Al3PSb2 (I-4m2), -1% biaxial strain in the (110) plane | PBEsol | elastic strain energy: 1.565 meV/atom | half-trace of the in-plane stress tensor (compression negative): -0.947 GPa
Na₂LiTlI₄ (Cmmm, #65), biaxial ε∥ = +0.5%, (010) plane | PET-MAD-S 1.6 (machine-learned potential) | elastic strain energy: 0.200 meV/atom | half-trace of the in-plane stress tensor (compression negative): 0.189 GPa
Mg4STe3 (Cm), +2% biaxial strain in the (001) plane | rMS-RPBEl | elastic strain energy: 3.829 meV/atom | half-trace of the in-plane stress tensor (compression negative): 0.972 GPa
zinc blende ZnTe, biaxial ε∥ = +0.75%, (111) plane | LDA | elastic strain energy: 1.049 meV/atom | half-trace of the in-plane stress tensor (compression negative): 0.854 GPa
Ga₃AlP₂Sb₂ (R3m, #160), +2.4% [11-20] uniaxial strain | r2SCAN+rVV10 | elastic strain energy: 3.758 meV/atom | uniaxial normal stress (compression negative): 2.174 GPa
CuBiOTe (P4/nmm), -1.5% uniaxial strain along [100] | HSEsol+SOC | elastic strain energy: 1.498 meV/atom | uniaxial normal stress (compression negative): -1.674 GPa
CsCdBi (P4/nmm, #129), [100]–[001] shear strain: +3.6% | SevenNet-0 (machine-learned potential) | elastic strain energy: 0.653 meV/atom | tangential stress: 0.173 GPa
BaCdOSe (P6₃mc, #186), biaxial ε∥ = +1.5%, (0001) plane | rMS-RPBEl | elastic strain energy: 3.323 meV/atom | half-trace of the in-plane stress tensor (compression negative): 1.316 GPa
BeCdGe₂As₄ (I-4, #82), ε = +2% along [001], all other strain components zero | r2SCAN | elastic strain energy: 3.014 meV/atom | uniaxial normal stress (compression negative): 2.122 GPa
Si₅C₃Ge₂ (I-4m2, #119), biaxial ε∥ = -1.6%, (001) plane | PBEsol (remark: doubtful) | elastic strain energy: 4.401 meV/atom
Pd₅Sn₇ (I4mm, #107), -4.5% [100] uniaxial strain | PET-OMat-S (machine-learned potential) | elastic strain energy: 12.34 meV/atom | uniaxial normal stress (compression negative): -3.999 GPa
WO3 (P21/c), +3.6% shear strain between [001] and [010] | PET-OMat-S (machine-learned potential) (remark: doubtful) | elastic strain energy: 4.287 meV/atom | tangential stress: 2.436 GPa
InAl₂PAs₂ (P3m1, #156), ε = +2% along [0001], all other strain components zero | GFN1-xTB (tight binding) | elastic strain energy: 3.045 meV/atom | uniaxial normal stress (compression negative): 2.121 GPa
3R-LaCuO₂, +2.4% equibiaxial strain in (0001), other strain components zero | r2SCAN+D3(BJ)-ATM+SOC | elastic strain energy: 14.42 meV/atom | half-trace of the in-plane stress tensor (compression negative): 5.091 GPa
Mg₃Cd₃Se₂Te₄ (P3m1, #156), biaxial ε∥ = +0.5%, (0001) plane | r2SCAN | elastic strain energy: 0.364 meV/atom | half-trace of the in-plane stress tensor (compression negative): 0.361 GPa
ScAl₃N₄ (Amm2, #38), biaxial ε∥ = +2%, (010) plane | PET-MAD-S 1.6 (machine-learned potential) | elastic strain energy: 10.47 meV/atom | half-trace of the in-plane stress tensor (compression negative): 7.253 GPa